Calculated properties

G0W0@r2SCAN (with r2SCAN's spin-orbit coupling added) run on PbSc2Te4 (space group Pnma) finished: theoretical least direct gap by G0W0 with spin-orbit coupling = 1.50 eV, theoretical excess of the least direct gap over the band gap by G0W0 with spin-orbit coupling = 0.32 eV
G0W0@r2SCAN (with r2SCAN's spin-orbit coupling added) run on CaTa2O6 (calcium metatantalate) (space group Pnma) finished: theoretical least direct gap by G0W0 with spin-orbit coupling = 5.52 eV, theoretical excess of the least direct gap over the band gap by G0W0 with spin-orbit coupling = 0.00 eV
G0W0@r2SCAN run on Ca2V2O7 (calcium pyrovanadate) (space group P-1) finished: theoretical least direct gap by G0W0 with spin-orbit coupling = 5.80 eV, theoretical excess of the least direct gap over the band gap by G0W0 with spin-orbit coupling = 0.00 eV
G0W0@r2SCAN (with r2SCAN's spin-orbit coupling added) run on Ga4SnSb2Se (space group I-42m) finished: theoretical least direct gap by G0W0 with spin-orbit coupling = 0.38 eV, theoretical excess of the least direct gap over the band gap by G0W0 with spin-orbit coupling = 0.00 eV